crystal	space group	theory	remark	mixing energy relative to YAuO2 and YAuS2 in the R-3m structure [meV atom⁻¹]
Y2Au2SO3	Pm	DFT (r2SCAN)	doubtful: the cell and its end members may not have kept one structure	92.33